Computed values

formula	space group	case	theory	remark	result
CuAuSn₈	#21	-0.8% (010) biaxial strain	DFT-PBEsol	doubtful	N(E) within ~0.2 eV of E_F 0.444 states/eV per atom
SnO₂	#225	using the PbO₂ cell parameters	rev-vdW-DF2	-	N(E) within ~0.2 eV of E_F 0.366 states/eV per atom; Fermi-surface average of v_F 1.631 10⁵ m/s
Zr2Ti2C3	C2/m	+4.5% shear strain between [001] and [010]	DFT (LDA)	-	N(E) within ~0.2 eV of E_F 0.464 states/eV per atom
YIr₂P₂	#129	-	DFT-PBEsol	-	N(E) within ~0.2 eV of E_F 0.351 states/eV per atom
WIr₃Co₂	#12	uniaxially strained by -1.5% along [001]	DFT-PBEsol	-	N(E) within ~0.2 eV of E_F 1.145 states/eV per atom; DOS spin polarization near E_F -21.95 %; largest local magnetic moment (spin contribution) 1.043 Bohr magnetons; strain energy 2.781 meV/atom; uniaxial tensile stress (negative in compression) -4.339 GPa
ZrPtAl	#189	-	HSE12s+SOC	doubtful: the average over energy may be far from the value at the Fermi level itself, and can even change the other way	N(E) within ~0.2 eV of E_F 0.509 states/eV per atom
In4Cd3	R-3m	at 1.5 GPa	optB88-vdW	-	N(E) within ~0.2 eV of E_F 0.429 states/eV per atom
Pd₄AuIn	#12	(001) plane strained biaxially by +1.6%, remaining dimensions unchanged	DFT (LDA)	-	N(E) within ~0.2 eV of E_F 0.488 states/eV per atom
IrAg₇	#225	at a pressure of 6 GPa	DFT-PBEsol	-	N(E) within ~0.2 eV of E_F 0.414 states/eV per atom
Hf₅W₂	#166	-	DFT-HSE06	doubtful: the cells may differ in a second way, such as a distortion that only some of them made, so their differences needn't come from the stated change	N(E) within ~0.2 eV of E_F 0.687 states/eV per atom
FeSi2	Fm-3m	+0.5% biaxial strain in the (111) plane	MS2	-	N(E) within ~0.2 eV of E_F 0.888 states/eV per atom; Fermi-surface average of v_F 4.102 10⁵ m/s
VS	#216	-	LDA (VWN)	-	N(E) within ~0.2 eV of E_F 0.827 states/eV per atom; Fermi-surface average of v_F 2.837 10⁵ m/s; DOS spin polarization near E_F 26.58 %; largest local magnetic moment (spin contribution) 1.826 Bohr magnetons
Ta2MoS4Se2	P-6m2	-3% biaxial strain in the (0001) plane	DFT-HSE06	-	N(E) within ~0.2 eV of E_F 0.362 states/eV per atom
Hf₂Ti₄NiSb	#6	-1.6% (100) biaxial strain	HSE12s	-	N(E) within ~0.2 eV of E_F 0.694 states/eV per atom; strain energy 6.957 meV/atom; mean in-plane stress (negative in compression) -4.140 GPa
HfTiNbGe	#99	-	r²SCAN+SOC	-	N(E) within ~0.2 eV of E_F 0.713 states/eV per atom; Fermi-surface average of v_F 3.415 10⁵ m/s
Mn₆CN₂	#162	at a pressure of 10 GPa	DFT-HSE06	-	N(E) within ~0.2 eV of E_F 0.343 states/eV per atom; DOS spin polarization near E_F -42.41 %; largest local magnetic moment (spin contribution) 3.251 Bohr magnetons
NiRuF₆	#149	-	LDA+U	-	N(E) within ~0.2 eV of E_F 0.872 states/eV per atom; DOS spin polarization near E_F -100 %; largest local magnetic moment (spin contribution) 1.833 Bohr magnetons
Mg3YTe4	Cmmm	-	DFT-PBEsol	-	N(E) within ~0.2 eV of E_F 0.366 states/eV per atom
VNi	#221	-	PBEsol+SOC	-	N(E) within ~0.2 eV of E_F 1.717 states/eV per atom; largest local magnetic moment (spin contribution) 0.816 Bohr magnetons; maximum absolute site-resolved orbital moment m_orb 0.016 Bohr magnetons
AsSe₂	#164	-	AM05	-	N(E) within ~0.2 eV of E_F 0.685 states/eV per atom
Hf₃Mn₂Pd	#123	(110) plane strained biaxially by +2%, remaining dimensions unchanged	SCAN+rVV10	-	N(E) within ~0.2 eV of E_F 0.277 states/eV per atom
CoPtNiSi3	Pmm2	+1% biaxial strain in the (100) plane	DFT (LDA)	-	N(E) within ~0.2 eV of E_F 0.552 states/eV per atom
HfAu₄	#139	-	DFT-HSE06	-	N(E) within ~0.2 eV of E_F 0.282 states/eV per atom
Nb₂W₅	#166	-	DFT-r2SCAN	-	N(E) within ~0.2 eV of E_F 0.389 states/eV per atom
NbMnGaC	P-6m2	-	DFT-PBEsol	-	N(E) within ~0.2 eV of E_F 0.661 states/eV per atom; DOS spin polarization near E_F -3.14 %; largest local magnetic moment (spin contribution) 0.887 Bohr magnetons
Ti2CrIr2CuGa2	P-4m2	+1.5% uniaxial strain along [100], other dimensions held	DFT-PBEsol	-	N(E) within ~0.2 eV of E_F 0.533 states/eV per atom; DOS spin polarization near E_F -42.16 %; largest local magnetic moment (spin contribution) 1.364 Bohr magnetons; strain energy 2.902 meV/atom; uniaxial tensile stress (negative in compression) 4.787 GPa
HfZrCuNiSn₄	#25	-	DFT-r2SCAN	-	N(E) within ~0.2 eV of E_F 0.514 states/eV per atom
Al₄MnCu	#123	using the Ti₄MnCu cell parameters	optB86b-vdW	-	N(E) within ~0.2 eV of E_F 0.637 states/eV per atom; DOS spin polarization near E_F -33.11 %; largest local magnetic moment (spin contribution) 1.590 Bohr magnetons
W	#139	-	BLYP	-	N(E) within ~0.2 eV of E_F 0.747 states/eV per atom; Fermi-surface average of v_F 6.880 10⁵ m/s
In₄AlP₂Sb₃	#5	-	N12	-	N(E) within ~0.2 eV of E_F 0.418 states/eV per atom
A15 Mo₃Pt	-	at a pressure of 20 GPa	DFT-PBEsol	-	N(E) within ~0.2 eV of E_F 0.909 states/eV per atom
RuCuAl4	C2/m	-	MS-B86bl	-	N(E) within ~0.2 eV of E_F 0.216 states/eV per atom